Calculated properties

## PdS in P42/mmc, (100) surface
r2SCAN meta-GGA results
surface energy σ: 0.9 J m⁻²

## PbHfS<sub>3</sub> (021) surface in #63
r2SCAN+rVV10 results
surface energy σ: 0.5 J m⁻²

## Ga<sub>2</sub>Ge<sub>2</sub>Se (215) surface in #141
r2SCAN meta-GGA results
surface energy σ: 0.7 J m⁻²

## Li<sub>2</sub>CaB<sub>3</sub> (110) surface in #63
r2SCAN+rVV10 results
surface energy σ: 0.9 J m⁻²

## Zr<sub>3</sub>Nb<sub>2</sub>Ge<sub>3</sub> (0001) surface in #193
r2SCAN meta-GGA results
surface energy σ: 2.0 J m⁻²

## Ag2ZnGeS4 in I-42m, (001) surface
r2SCAN meta-GGA results
surface energy σ: 0.5 J m⁻²

## SrRhO3 in Pnma, (121) surface
r2SCAN meta-GGA results
surface energy σ: 1.3 J m⁻²

## Li<sub>2</sub>Ca<sub>2</sub>Cu<sub>3</sub>Zn<sub>12</sub> (02-21) surface in #166
r2SCAN meta-GGA results
surface energy σ: 1.1 J m⁻²

## NdCrOSe<sub>2</sub> (40-1) surface in #12
r2SCAN meta-GGA results
remark: perhaps lowered by a distortion
surface energy σ: 1.1 J m⁻²

## Cs2Bi2V2WO12 in C2/c, (010) surface
DFT (PBEsol) results
remark: may be polar
surface energy σ: 0.5 J m⁻²

## BaMg2BiSb in Pnma, (001) surface
r2SCAN meta-GGA results
surface energy σ: 0.6 J m⁻²

## TiSi<sub>15</sub>C<sub>16</sub> (10-13) surface in #156
r2SCAN meta-GGA results
remark: may be polar
surface energy σ: 3.2 J m⁻²